We ran DFT-PBEsol on a neutral Sn vacancy (next to 6 Mg and 6 Sn) in MgSn2 in R32 (24-atom cell) and found that its mean outward shift of the defect site's first shell of neighbours is -0.057 Å and its largest shift of a host atom is 0.191 Å.
When neutral antisite Y on the In sublattice in Y3NiIn3Si2 in P31m, trigonal (27-atom cell) is calculated with DFT-r2SCAN, the mean outward shift of the defect site's first shell of neighbours is 0.036 Å and the largest shift of a host atom is 0.108 Å.
When a neutral As vacancy (site 3 of 5) in InGa4As5 in Cm (30-atom cell) is calculated with DFT-r2SCAN, the mean outward shift of the defect site's first shell of neighbours is -0.196 Å and the largest shift of a host atom is 0.477 Å.
We ran r2SCAN+D3(BJ) on a neutral S vacancy (site 1 of 2) in Pt3S2Se2Te2 in P3m1 (36-atom cell) and found that its mean outward shift of the defect site's first shell of neighbours is 0.131 Å and its largest shift of a host atom is 0.268 Å.